Computed values

With PBE0-D3(BJ), we obtain for gaseous AlH(CH3)2 (10 Pa in 100 Pa of N2) (remark: not checked against measurements) a log₁₀ of the equilibrium monomer fraction on a formula-unit basis at 100 °C of -4.0, a log₁₀ of the equilibrium monomer fraction on a formula-unit basis at 200 °C of -1.7, a log₁₀ of the equilibrium monomer fraction on a formula-unit basis at 300 °C of -0.3 and a log₁₀ of the equilibrium monomer fraction on a formula-unit basis at 400 °C of 0.0. With r2SCAN-D4//PBE0-D3(BJ), we obtain for gaseous BH3 (10 Pa in N2 diluent (100 Pa)) (remark: not checked against measurements) a log₁₀ of the equilibrium monomer fraction on a formula-unit basis at 100 °C of -7.6, a log₁₀ of the equilibrium monomer fraction on a formula-unit basis at 200 °C of -4.8, a log₁₀ of the equilibrium monomer fraction on a formula-unit basis at 300 °C of -3.0 and a log₁₀ of the equilibrium monomer fraction on a formula-unit basis at 400 °C of -1.7. Calculations on gaseous NbBr5 (10 Pa in N2 diluent (100 Pa)) with ωB97M(2)//PBE0-D3(BJ) (remark: not checked against measurements) yield a log₁₀ of the equilibrium monomer fraction on a formula-unit basis at 100 °C of 0.0, a log₁₀ of the equilibrium monomer fraction on a formula-unit basis at 200 °C of 0.0, a log₁₀ of the equilibrium monomer fraction on a formula-unit basis at 300 °C of 0.0 and a log₁₀ of the equilibrium monomer fraction on a formula-unit basis at 400 °C of 0.0. Calculations on gaseous ScBr3 (10 Pa in N2 diluent (100 Pa)) with r2SCAN-D4//PBE0-D3(BJ) (remark: not checked against measurements) yield a log₁₀ of the equilibrium monomer fraction on a formula-unit basis at 100 °C of -6.6, a log₁₀ of the equilibrium monomer fraction on a formula-unit basis at 200 °C of -3.8, a log₁₀ of the equilibrium monomer fraction on a formula-unit basis at 300 °C of -2.0 and a log₁₀ of the equilibrium monomer fraction on a formula-unit basis at 400 °C of -0.7.